Simulation summary

m-HfO2, pair made of nitrogen incorporated on the oxygen sublattice and the copper interstitial, charge +1, spin 1/2, on the O site with 3 Hf at a mean 2.08 Å, about C1 symmetry, nucleus: Hf with 7 O at 2.04 to 2.23 Å and 1 Cu at 2.54 Å, 2.54 Å from the atom with the most spin by r²SCAN on HSE06 geometries (remark: hardly checked against measurements for such a metal; the isotropic part lacks core polarization) => isotropic component of the ¹⁷⁷Hf hyperfine tensor -5.40 MHz, dipolar ¹⁷⁷Hf hyperfine coupling constant T (A∥ = a_iso + 2T) -0.30 MHz